Computed values

| compound | case | theory | remark | result |
|---|---|---|---|---|
| bare W(110) | tetrakis(ethylmethylamido)hafnium adsorbed on a full inhibitor layer of (dimethylamino)trimethylsilane (bound by SiMe3(NMe2) → SiC5H14N* + ½ H2; 2.0 per nm²), 1.48 nm² cell, gas at 10 Pa | transition-state theory on r2SCAN+rVV10 | not checked against measurements; with estimated vibrations | log₁₀ of the equilibrium fractional surface coverage of the undissociated molecule at 250 °C, reactions excluded -9.9 |
| bare TiN(100) | MoCl5 adsorbed on a full inhibitor layer of 1-hexyne (bound by BuCCH → C6H9* + ½ H2; 5.6 per nm²), less one molecule per cell,, 1.78 nm² cell, gas at 10 Pa | transition-state theory on rev-vdW-DF2//r2SCAN+rVV10 | not checked against measurements; the adsorbed precursor is ionized, so this holds only at about one per cell; with estimated vibrations | log₁₀ of the equilibrium fractional surface coverage of the undissociated molecule at 400 °C, reactions excluded -4.2 |
| α-cristobalite SiO<sub>2</sub>(101) with 4.9 Q³ silanols per nm² | aniline adsorbed, cell footprint 1.63 nm², gas pressure set to 10 Pa | transition-state theory on HSE06-D3(BJ)//r2SCAN+rVV10 | not checked against measurements | log₁₀ of the equilibrium fractional surface coverage of the undissociated molecule at 250 °C, reactions excluded -5.3 |
| amorphous Ta<sub>2</sub>O<sub>5</sub> with 4.7 OH/nm² | bis(ethylcyclopentadienyl)ruthenium adsorbed on a full inhibitor layer of aniline (bound by aniline + OH* → C6H6N* + H2O; 3.9 per nm²), cell footprint 1.27 nm², gas pressure set to 10 Pa | transition-state theory on HSE06-D3(BJ)//r2SCAN+rVV10 | not checked against measurements; one patch of a glass that a learned potential made; the slab has a lower form; with estimated vibrations | log₁₀ of the equilibrium fractional surface coverage of the undissociated molecule at 250 °C, reactions excluded -7.5 |
| amorphous Al2O3 with 7.2 OH per nm² | bis(tert-butylimido)bis(dimethylamido)molybdenum adsorbed on a full inhibitor layer of ethanol (bound by EtOH + OH* → C2H5O* + H2O; 5.4 per nm²), less one molecule per cell,, 1.11 nm² cell, gas at 10 Pa | transition-state theory on rev-vdW-DF2//r2SCAN+rVV10 | not checked against measurements; crowded by its periodic images; one patch of a glass that a learned potential made; the slab has a lower form; with estimated vibrations | log₁₀ of the equilibrium fractional surface coverage of the undissociated molecule at 250 °C, reactions excluded -8.1 |
| a-WO<sub>3</sub> surface (4.1 OH nm⁻²) representing the native oxide of tungsten | HfCl4 adsorbed on a full inhibitor layer of acetic acid (bound by AcOH + OH* → C2H3O2* + H2O; 3.4 per nm²), cell footprint 1.46 nm², gas pressure set to 10 Pa | transition-state theory on HSE06-D3(BJ)//r2SCAN+rVV10 | not checked against measurements; one patch of a glass that a learned potential made; with estimated vibrations | log₁₀ of the equilibrium fractional surface coverage of the undissociated molecule at 250 °C, reactions excluded -0.7 |
| amorphous HfO<sub>2</sub> with 6.7 OH/nm² | HfI4 adsorbed on a full inhibitor layer of butylphosphonic acid (bound by BuPO3H2 + OH* → PC4H10O3* + H2O; 3.3 per nm²), cell footprint 1.19 nm², gas pressure set to 10 Pa | transition-state theory on ωB97M-V//r2SCAN+rVV10 | not checked against measurements; one patch of a glass that a learned potential made; with estimated vibrations | log₁₀ of the equilibrium fractional surface coverage of the undissociated molecule at 250 °C, reactions excluded -7.8 |
| bare copper(111) | methoxo(methyl)bis(methylcyclopentadienyl)hafnium adsorbed on a full inhibitor layer of butanethiol (bound by BuSH → C4H9S* + ½ H2; 6.1 per nm²), less one molecule per cell,, cell footprint 1.48 nm², gas pressure set to 10 Pa | transition-state theory on rev-vdW-DF2//r2SCAN+rVV10 | not checked against measurements; with estimated vibrations | log₁₀ of the equilibrium fractional surface coverage of the undissociated molecule at 250 °C, reactions excluded -10.1 |
| amorphous TiO<sub>2</sub> with 4.1 OH/nm² | acetylacetone (enol) adsorbed, cell footprint 1.46 nm², gas pressure set to 10 Pa | transition-state theory on HSE06-D3(BJ)//r2SCAN+rVV10 | not checked against measurements; one patch of a glass that a learned potential made | log₁₀ of the equilibrium fractional surface coverage of the undissociated molecule at 250 °C, reactions excluded -3.6 |
| Cu2O(100) with 5.6 bridging OH per nm² (a model of copper's native oxide) | MoCl5 adsorbed on a full inhibitor layer of butylphosphonic acid (bound by BuPO3H2 + OH* → PC4H10O3* + H2O; 5.6 per nm²), 1.43 nm² cell, gas at 10 Pa | transition-state theory on r2SCAN+rVV10 | not checked against measurements; the adsorbed precursor is ionized, so this holds only at about one per cell; with estimated vibrations | log₁₀ of the equilibrium fractional surface coverage of the undissociated molecule at 400 °C, reactions excluded -7.2 |
| bare Pt(111) | tetrakis(tert-butoxo)hafnium adsorbed, 1.67 nm² cell, gas at 10 Pa | transition-state theory on rev-vdW-DF2//r2SCAN+rVV10 | this method missed its lab check on desorption; its electronic state is in doubt | log₁₀ of the equilibrium fractional surface coverage of the undissociated molecule at 250 °C, reactions excluded -0.1 |
| monoclinic ZrO<sub>2</sub>(-111), hydroxylated (4.5 bridging OH per nm²) | H2O adsorbed on a full inhibitor layer of acetic acid (bound by AcOH + OH* → C2H3O2* + H2O; 4.5 per nm²), cell footprint 1.33 nm², gas pressure set to 10 Pa | transition-state theory on ωB97M-V//r2SCAN+rVV10 | r2SCAN+rVV10 missed its lab check on layers' densities and losses | log₁₀ of the equilibrium fractional surface coverage of the undissociated molecule at 250 °C, reactions excluded -0.9 |
| non-crystalline Si<sub>3</sub>N<sub>4</sub> with 4.3 surface NH<sub>2</sub> and 4.3 surface NH per square nanometer | Mo(CO)6 adsorbed on a full inhibitor layer of butanoic acid (bound by nPrCOOH + NH2* → C4H7O2* + NH3; 4.3 per nm²), less one molecule per cell,, cell footprint 1.16 nm², gas pressure set to 10 Pa | transition-state theory on r2SCAN+rVV10 | not checked against measurements; one patch of a glass that a learned potential made; the slab has a lower form; with estimated vibrations | log₁₀ of the equilibrium fractional surface coverage of the undissociated molecule at 250 °C, reactions excluded -7.1 |
| bare molybdenum(110) | Mo(CO)6 adsorbed on a full inhibitor layer of hexanethiol (bound by HexSH → C6H13* + S* + ½ H2; 2.6 per nm²), cell footprint 1.54 nm², gas pressure set to 10 Pa | transition-state theory on optB88-vdW//r2SCAN+rVV10 | not checked against measurements; with estimated vibrations | log₁₀ of the equilibrium fractional surface coverage of the undissociated molecule at 250 °C, reactions excluded -5.4 |
| AlN(0001), with NH2 on three in four of the top Al atoms and NH3 on the rest | bis(cyclopentadienyl)dimethylhafnium adsorbed, 1.00 nm² cell, gas at 10 Pa | transition-state theory on rev-vdW-DF2//r2SCAN+rVV10 | not checked against measurements; the polar slab has an unscreened field | log₁₀ of the equilibrium fractional surface coverage of the undissociated molecule at 250 °C, reactions excluded -8.5 |
| bare ruthenium(0001) | bis(tert-butylimido)bis(dimethylamido)molybdenum adsorbed, cell footprint 1.57 nm², gas pressure set to 10 Pa | transition-state theory on optB88-vdW//r2SCAN+rVV10 | not checked against measurements | log₁₀ of the equilibrium fractional surface coverage of the undissociated molecule at 250 °C, reactions excluded 0.0 |
| non-crystalline RuO<sub>2</sub> skin on Ru(0001) carrying 3.8 OH groups per nm² (native oxide of ruthenium, modelled) | bis(ethylcyclopentadienyl)ruthenium adsorbed on a full inhibitor layer of (dimethylamino)trimethylsilane (bound by SiMe3(NMe2) + H* → SiC3H9* + C2H7N; 2.5 per nm²), cell footprint 1.57 nm², gas pressure set to 10 Pa | transition-state theory on optB88-vdW//r2SCAN+rVV10 | not checked against measurements; its electronic state is in doubt; one patch of a glass that a learned potential made; with estimated vibrations | log₁₀ of the equilibrium fractional surface coverage of the undissociated molecule at 250 °C, reactions excluded -6.1 |